{"formula": "Ce2 Co3 Ru1", "sg": "R-3m", "xc": "r²SCAN", "largest local moment [μB]": 1.65, "magnetic polarization J [T]": 0.00, "Fermi-level spin polarization magnitude [%]": 0.00}
{"formula": "Al1 La2 Zn5(112) surface", "sg": "Cmcm", "xc": "r²SCAN+rVV10", "surface energy γ [J/m²]": 1.3}
{"formula": "O20 Sn7 Ti3", "sg": "Cmmm", "xc": "HSE06", "volume per atom [A^3/atom]": 12}
{"formula": "hcp Y", "sg": "P63/mmc", "case": "(0001) surface", "xc": "r²SCAN", "E_vac − EF [eV]": 3.5, "expt.": "Y (hcp, P63/mmc): work function 3.1 eV (polycrystal)"}
{"formula": "LaBiOSe2", "sg": "P4/nmm", "xc": "rev-vdW-DF2", "volume per atom [A^3/atom]": 25}
{"formula": "Au2 Cd3 K1", "sg": "P6/mmm", "xc": "r²SCAN, harmonic", "r2SCAN-calculated lowest optical vibrational frequency at Γ (minus sign for imaginary modes) [1/cm]": 47, "r2SCAN maximum zone-center phonon frequency without the nonanalytic correction [1/cm]": 156, "softest cell-doubling zone-boundary phonon in r2SCAN (imaginary frequencies given as negative) [1/cm]": 9, "softest unstable phonon frequency calculated with the r2SCAN functional (negative, or 0 if there is none) [1/cm]": 0, "phonon cutoff frequency from r2SCAN [1/cm]": 175, "⟨ωph⟩ (r2SCAN) [1/cm]": 86}
{"formula": "Pd1 Ta1(001) surface", "sg": "P4/nmm", "xc": "RPBE", "remark": "on (001), nearest to Pd", "dissociative adsorption barrier of gas-phase H2 (RPBE) [eV]": 0.60, "H2 dissociation TS energy (RPBE) [eV]": 0.60, "dissociative chemisorption energy of H2 with fragments on neighbouring sites at the RPBE level [eV]": -0.22}
{"formula": "Al2 Sc1 Zr9(001) surface", "sg": "P4/mmm", "xc": "r²SCAN", "r²SCAN ΔE_ads(H) [eV]": -1.17}